First-principles data

With HSE06, we obtain for Cu4Si (I4/m) a lowest Γ-point phonon frequency excluding acoustic modes (imaginary reported as negative) of 118.3 cm⁻¹.
Calculations on Na2CdBr4 (Cmmm) with GGA-PBEsol yield a lowest Γ-point phonon frequency excluding acoustic modes (imaginary reported as negative) of 46.67 cm⁻¹, a mean electronic dielectric constant ε∞ of 3.229, an onset of the high-absorption region (α ≥ 10/μm) of 4.142 eV, a R(589 nm) of 10.88 %, an index of refraction n for 589 nm light of 1.984 and a k at 589 nm of 0.000.
With LDA, we obtain for Ag2AuSb4 (C2/m) a lowest Γ-point phonon frequency excluding acoustic modes (imaginary reported as negative) of 38.32 cm⁻¹.
With PET-MAD-S 1.6 (machine-learned potential), we obtain for ordered Mo3As0.75P0.25 (Fm-3) a lowest Γ-point phonon frequency excluding acoustic modes (imaginary reported as negative) of 83.61 cm⁻¹.